RPBE run on antifluorite Ir₂P finished: D(E) averaged from about 0.4 eV below to about 0.4 eV above E_F = 0.335 states/eV per atom
PBEsol+D3(BJ) run on Al1 In1 O6 Zn3 (space group R3m, rhombohedral), Tl_Zn (site 1 of 3), 1 of 12 replaced (remark: doubtful) finished: net spin magnetic moment per cell = 0.113 Bohr magnetons, highest spin magnetic moment among all atomic sites = 0.018 Bohr magnetons